Compound & Symmetry & System & Functional & Remark & Result \\
\hline
Cs2TlAlCl6 & Fm-3m, #225 & - & DFT (PBEsol) & - & electron band mass 0.43 mₑ \\
MgCuAs & I41md, #109 & - & MACE-MPA-0 (machine-learned potential) & without LO-TO splitting & maximum zone-center phonon frequency (no LO-TO splitting) 253 cm-1 \\
iron (Fe) & Fm-3m, #225 & +0.5% uniaxial strain along [111] & DFT-LDA & - & density of states N(E) averaged over approximately EF ± 0.2 eV 1.612 states/eV per atom; ⟨vF⟩ 3.791 10⁵ m/s; spin polarization ratio near the Fermi energy -6.11 % \\
La2ScAlO6 & I4/m, #87 & - & MACE-MPA-0+D3(BJ) (machine-learned potential) & - & cell volume per atom 12.0 Å^3/atom \\